Computed values

Compound & System & Theory & Remark & In 1s binding energy shift without final-state effects, relative to the In average in the defect-free film [eV] & Initial-state chemical shift of the In 1s XPS binding energy from the same atom's defect-free value [eV] \\
\hline
amorphous InGaZnO4 of low density (5.24 g/cm³) & In atom (bonded to 5 O and 1 H; to 5 O without the defect; 1.94 Å from the defect) at an O vacancy holding one H (charge +1; as H on metal; the missing O was bonded to 1 In, 1 Ga and 1 Zn; nearest metals Zn at 1.8 Å, In at 2.0 Å, Ga at 2.8 Å, Zn at 3.0 Å and Zn at 3.3 Å) & r²SCAN & not checked against measurements; a learned potential made the glass; the structure isn't a minimum in HSE06; without the cell's charged background, about 0.2 eV higher per unit of positive charge; with the core hole its sign may differ & 0.27 & 0.41 \\
In-Ga-Zn oxide (amorphous, 4:1:1 metal atomic ratio) & In atom (neighbours O at 2.10, 2.15, 2.25, 2.28 and 2.29 Å; H at 2.09 Å; nearest metal Zn at 3.14 Å; 2.09 Å from the defect) at an O vacancy holding two H (charge 0; as two H on metals; the missing O was bonded to 3 In and 1 Ga; nearest metals In at 2.2 Å, In at 2.2 Å, In at 2.2 Å, Ga at 2.3 Å and In at 3.1 Å) & r²SCAN & not checked against measurements; a learned potential made the glass; with the core hole its sign may differ & 0.40 & 0.46 \\
amorphous In-Ga-Zn oxide (In:Ga:Zn = 10:1:1) & In atom (bonded to 5 O; 2.86 Å from the defect) at interstitial H (charge -1; as a hydroxyl; nearest metals Zn at 2.3 Å, Ga at 2.4 Å, In at 2.6 Å, In at 2.6 Å and In at 2.9 Å) & r²SCAN & not checked against measurements; a learned potential made the glass; it may ionize in a larger cell; metals trap two of the electrons, and in HSE06 such forms are almost never as stable as charge +1; includes a lasting rearrangement of the glass; without the cell's charged background, about 0.2 eV higher per unit of positive charge; with the core hole its sign may differ & -0.25 & 0.26 \\
amorphous ternary oxide containing indium and zinc in a mole ratio of 1 to 1 & In atom (bonded to 6 O; 2.90 Å from the defect) at interstitial H (charge -1; as H on metal; nearest metals In at 1.8 Å, In at 2.0 Å, In at 2.9 Å, In at 2.9 Å and In at 3.0 Å) & r²SCAN & not checked against measurements; a learned potential made the glass; usually not the lowest form at this charge; without the cell's charged background, about 0.2 eV higher per unit of positive charge; with the core hole its sign may differ & -0.20 & -0.01 \\